Calculated properties

r2SCAN+rVV10 predicts that the band of the antisymmetric Si-H stretch of SiH3 bonded to Si (one mode per cell) at the reacting site after the step SiH3Cl(g) → SiH3* + Cl* (at two bonded surface atoms (bare Si and bare Si)) on otherwise hydrogen-covered silicon (110) face (slab model with a cell area of 1.3 nm²) (remark: the product may have lower forms) has a harmonic wavenumber of 2213 cm-1, an anharmonic wavenumber (Morse estimate) of 2136 cm-1 and a harmonic wavenumber with D in place of H of 1598 cm-1.